1. amorphous Zn73In13Hf9Sn5 oxide: r2SCAN+rVV10 (remark: a learned potential made the glass) density 6.420 g/cm³, Young's modulus 108.654 GPa, mean coordination of the cations 4.668, mean bond length 2.033 Å, formation energy -1.855 eV/atom